1. NH2 adsorbed on Mo(110) precovered with 12.5 NH per nm², 1.12 nm² cell: rev-vdW-DF2 q_Bader(ads) -0.49 e, work function change upon adsorption, ΔΦ -0.08 eV, highest adsorbate normal-mode frequency (harmonic approximation) 3393 1/cm
2. H2 adsorbed on Ru(0001) precovered with 1.9 PhEt per nm², 1.59 nm² cell, PhEt: ethylbenzene: rev-vdW-DF2 (remark: an adsorbed state may be short-lived) q_Bader(ads) -0.08 e, work function change upon adsorption, ΔΦ -0.02 eV, highest adsorbate normal-mode frequency (harmonic approximation) 2235 1/cm